Computed values

Formula & Symmetry & System & Theory & Remark & Result & observed \\
\hline
karrooite (MgTi$_{2}$O$_{5}$) & - & - & DFT (PBE) & - & hole mass (harmonic mean over directions) 1.075 m_e & - \\
Ga$_{3}$PAs$_{2}$ & P3m1, No. 156 & - & DFT (PBE) & - & hole mass (harmonic mean over directions) 0.088 m_e; shear modulus (Hill average) 43.99 GPa; Young's modulus (Hill average) 108.0 GPa; elastic constant C11 131.7 GPa; elastic constant C12 36.99 GPa & - \\
LaScO$_{3}$ & P3m1, No. 156 & under 4 GPa & DFT (PBE) & - & hole mass (harmonic mean over directions) 2.023 m_e & - \\
GeSi3 & P3m1 & at 1 GPa & revPBE & - & hole mass (harmonic mean over directions) 0.197 m_e & - \\
KSbO$_{3}$ & R$\bar{3}$, No. 148 & - & DFT (PBEsol) & doubtful & hole mass (harmonic mean over directions) 3.771 m_e & - \\
6R-PbI2 & R-3m & - & GLLB-SC & - & hole mass (harmonic mean over directions) 0.869 m_e & - \\
Ga$_{5}$Al$_{2}$N$_{7}$ & R$\bar{3}$m, No. 166 & - & DFT (PBE) & - & hole mass (harmonic mean over directions) 0.738 m_e & - \\
chalcopyrite AgGaTe$_{2}$ & - & - & PBEsol+D3 & - & hole mass (harmonic mean over directions) 0.101 m_e & - \\
CsLaZr$_{2}$O$_{6}$ & Amm2, No. 38 & - & BLYP & - & hole mass (harmonic mean over directions) 1.465 m_e & - \\
NaH$_{6}$SeO$_{6}$F & R3, No. 146 & - & DFT-LDA & - & hole mass (harmonic mean over directions) 5.781 m_e & - \\
MgTe & P6$_{3}$mc, No. 186 & - & DFT (PBEsol) & - & hole mass (harmonic mean over directions) 0.445 m_e & - \\
HfGeO4 & P4/nbm & - & DFT-LDA & doubtful & hole mass (harmonic mean over directions) 1.942 m_e & - \\
NaAuO$_{2}$ & P$\bar{1}$, No. 2 & at the lattice parameters of NaMnO$_{2}$ & PW91 & - & hole mass (harmonic mean over directions) 2.362 m_e & - \\
Sc2InGaO6 & R3 & - & DFT (PBE) & - & hole mass (harmonic mean over directions) 1.811 m_e; shear modulus (Hill average) 70.28 GPa; Young's modulus (Hill average) 185.3 GPa; elastic constant C11 287.8 GPa; elastic constant C12 145.6 GPa & - \\
CaCN2 & R-3m & - & DFT (PBEsol) & - & hole mass (harmonic mean over directions) 0.821 m_e & - \\
P$_{4}$S$_{5}$ & P2$_{1}$/m, No. 11 & +5.4% shear deformation between [100] and [010] & LAK & - & hole mass (harmonic mean over directions) 1.492 m_e & - \\
21R-SiC & - & ε_[1$\bar{1}$00] = +3%, uniaxial & DFT (PBE) & - & hole mass (harmonic mean over directions) 0.575 m_e & unstrained SiC (4H, P63mc): hole mass = 1 m_e (300 K) \\
ordered Hf$_{0.25}$Zr$_{0.75}$O$_{2}$ & C222, No. 21 & (100) in-plane biaxial strain of +1.5% & DFT (PBE) & doubtful & hole mass (harmonic mean over directions) 2.165 m_e & - \\
KNa2SbI6 & P4/m & - & DFT (r2SCAN) & - & hole mass (harmonic mean over directions) 0.635 m_e & - \\
ordered Mg$_{0.5}$Cd$_{0.5}$SnO$_{3}$ & R3, No. 146 & (0001) in-plane biaxial strain of +1% & DFT (PBEsol) & - & hole mass (harmonic mean over directions) 2.234 m_e; energy relative to the unstrained cell 2.295 meV/atom; mean in-plane stress, positive in tension 3.244 GPa & - \\
Mg3HgS4 & P3m1 & on the lattice of Cd3HgS4 & DFT (PBEsol) & - & hole mass (harmonic mean over directions) 0.417 m_e & - \\
Al$_{2}$GaP$_{3}$ & Imm2, No. 44 & - & DFT (PBEsol) & - & hole mass (harmonic mean over directions) 0.299 m_e & - \\
ordered Ge$_{0.25}$Si$_{0.75}$C & P3m1, No. 156 & - & GLLB-SC & - & hole mass (harmonic mean over directions) 0.667 m_e & - \\
SnCdO2 & P4mm & on the lattice of SnZnO2 & PBE+D3(BJ) & - & hole mass (harmonic mean over directions) 0.831 m_e & - \\